| crystal | space group | system | theory | result |
|---|---|---|---|---|
| Ta4CrFe3 | P4/mmm | - | PBEsol | unit-cell edge length a 3.038 Å; c 12.09 Å; ρ 14.04 g/cm³; avg. NN distance rNN 2.617 Å |
| rhombohedral TaTiCo3Cu | R3m, No. 160 | uniaxial strain ε = +0.8% along [0001] | r2SCAN | unit-cell edge length a 4.751 Å; c 11.42 Å; ρ 10.47 g/cm³; avg. NN distance rNN 2.473 Å; min. Co–1NN distance 2.343 Å; maximum first-shell bond length around cobalt 2.381 Å |